amorphous Al$_2$O$_3$ with 7.2×10¹⁴ OH/cm², reaction O-H* + GaMe3 → O-GaMe2* + CH4 (GaMe3 = trimethylgallium) at a full inhibitor layer of aniline (bound by aniline + OH* → C6H6N* + H2O; 4.5 per nm²), surface cell area 1.11 nm² by rev-vdW-DF2//r2SCAN+rVV10 (remark: not checked against measurements; one patch of a glass that a learned potential made; the slab has a lower form) => transition-state energy (relative to the separated reactants) 1.19 eV, activation barrier (from the adsorbed state) 1.54 eV, shift of the transition-state energy by the inhibitor (inhibited less uninhibited surface, each at its best site) 1.87 eV, reaction energy (from the separated reactants to the adsorbed products) 0.47 eV, reaction energy (from the separated reactants to the separated products) -0.77 eV
amorphous SiO$_2$ with 4.1×10¹⁴ OH/cm², reaction Mo(cht)(CO)3 → Mo(cht)(CO)2* + CO (Mo(cht)(CO)3 = tricarbonyl(cycloheptatriene)molybdenum) at a full inhibitor layer of butylphosphonic acid (bound by BuPO3H2 + OH* → PC4H10O3* + H2O; 3.4 per nm²), less one molecule per cell,, surface cell area 1.45 nm² by ωB97M-V//r2SCAN+rVV10 (remark: not checked against measurements; a spectator ligand has slipped on or left its metal; from a constrained structure, not a true saddle; one patch of a glass that a learned potential made; the slab has a lower form) => transition-state energy (relative to the separated reactants) 1.20 eV, activation barrier (from the adsorbed state) 1.98 eV, shift of the transition-state energy by the inhibitor (inhibited less uninhibited surface, each at its best site) 0.85 eV
bare Ru(0001) slab, reaction Ru(dmbd)(CO)3 → C9H9O3Ru* + H* (by C-H scission; Ru(dmbd)(CO)3 = tricarbonyl(2,3-dimethylbutadiene)ruthenium) at a full inhibitor layer of aniline (bound by aniline → C6H6N* + ½ H2; 1.9 per nm²), surface cell area 1.57 nm² by r2SCAN+rVV10 (remark: not checked against measurements; an unconfirmed saddle; other bonds change too) => transition-state energy (relative to the separated reactants) -2.53 eV, shift of the transition-state energy by the inhibitor (inhibited less uninhibited surface, each at its best site) 1.32 eV
β-Si$_3$N$_4$(0001) surface terminated with 6.0 OH nm⁻² and 6.0 NH nm⁻², reaction N-H* + HfI4 → N-HfI3* + HI, surface cell area 1.50 nm² by r2SCAN+rVV10 (remark: this method missed its lab check on barriers; other bonds change too; the saddle may be that of another motion; the slab has a lower form) => transition-state energy (relative to the separated reactants) 0.92 eV
bare W(110), reaction HfI4 → HfI4* (between the inhibitors) at a full inhibitor layer of pyridine (bound by pyridine → C5H4N* + ½ H2; 4.7 per nm²), less one molecule per cell,, 1.48 nm² cell by optB88-vdW//r2SCAN+rVV10 (remark: not checked against measurements; the inhibitors move aside, over an unknown barrier; the top may be a constrained point on the way into the layer) => transition-state energy (relative to the separated reactants) -0.77 eV, activation barrier (from the adsorbed state) 0.25 eV
amorphous HfO$_2$ with 6.7×10¹⁴ OH/cm², reaction [I]* + HfCp(NMe2)3 → NMe2* + [I]Hf(C5H5)(NMe2)2 (HfCp(NMe2)3 = (cyclopentadienyl)tris(dimethylamido)hafnium) at a full inhibitor layer of iodoethane (bound by EtI → C2H5* + I*; 1.7 per nm²), less one molecule per cell,, surface cell area 1.19 nm² by rev-vdW-DF2//r2SCAN+rVV10 (remark: not checked against measurements; one patch of a glass that a learned potential made) => transition-state energy (relative to the separated reactants) 0.45 eV, activation barrier (from the adsorbed state) 1.58 eV